DFT results

| Crystal | System | Method | Remark | Result |
|---|---|---|---|---|
| W(CH3)6* → W(CH2)(CH3)5* + H* on W(110) | - | harmonic transition-state theory on RPBE//rev-vdW-DF2 | a reactant or product has no intact minimum | log₁₀ of the surface reaction probability per collision from the gas phase at 300 °C -10.9 |
| CH3CH(CH3)OH(ad) → CH3CH(CH2)OH(ad) + H(ad) on EtCp/Ru(0001) (EtCp precoverage 1.9 × 10¹⁴ cm⁻²) | A = 1.59 nm² | harmonic transition-state theory on r2SCAN+rVV10//rev-vdW-DF2 | the same calculation in rev-vdW-DF2 missed its lab check on clean surfaces' barriers; any barrier to entering the layer is left out; may be too fast, as any rise to the separated fragments isn't counted | log₁₀ of the reaction probability per gas-surface collision at 300 °C, without blocking by the layer -2.9 |
| reaction HCl* → Cl* + H* on Si-terminated tetragonal MoSi2(112) precovered with 3.2 CH per nm² | A = 1.24 nm² | harmonic transition-state theory on r2SCAN+rVV10//rev-vdW-DF2 | the same calculation in rev-vdW-DF2 missed its lab check on clean surfaces' barriers; any barrier to entering the layer is left out | log₁₀ of the reaction probability per gas-surface collision at 300 °C, without blocking by the layer -0.4 |
| reaction Cu(acac)2* → Cu(acac)* + acac* on Al-terminated θ-CuAl2(001) precovered with 5.5 CH3 per nm² | 1.83 nm² cell, acac: acetylacetonate | harmonic transition-state theory on optB88-vdW//rev-vdW-DF2 | the same calculation in rev-vdW-DF2 missed its lab check on clean surfaces' barriers; the saddle has no imaginary mode on a rigid slab; the surface itself rearranges; the layer rearranges into a higher form than its reference, and a lower one may exist; may be too fast, as any rise to the separated fragments isn't counted | log₁₀ of the reaction probability per gas-surface collision at 300 °C, without blocking by the layer 0.0 |